Calculated properties

gas-phase ion-pair formation e⁻ + SnHMe3 → SnHMe2⁺ + CH3⁻ + e⁻ by B2GP-PLYP-D3(BJ)//ωB97X-D3(BJ) (remark: not checked against measurements) => 0 K thermochemical limit for the reaction 9.59 eV
clean TiSi2(001) with the C54 structure, reaction HfCl4 → HfCl3* + Cl* at a full inhibitor layer of acetic acid (bound by AcOH → C2H3O2* + H*; 3.2 per nm²), 1.57 nm² supercell by r²SCAN+rVV10 (remark: not checked against measurements; the slab has a lower form) => reaction energy from the separated reactants to the adsorbed products -1.44 eV
AlMe3 adsorbed on α-cristobalite SiO2(101) with 4.9 NH2 per nm², coverage 0.61 per nm², intact by ωB97M-V//r²SCAN+rVV10 (remark: not checked against measurements; the surface is metastable, as it has a lower form) => adsorption energy relative to ½ Al2Me6 -1.01 eV
CH3NC(CH3)(O)NCH3(ads) on Ru(0001) by rev-vdW-DF2 (remark: this method missed its lab check) => formation energy relative to CH4(g), NH3(g), H2O(g) and H2(g) 3.14 eV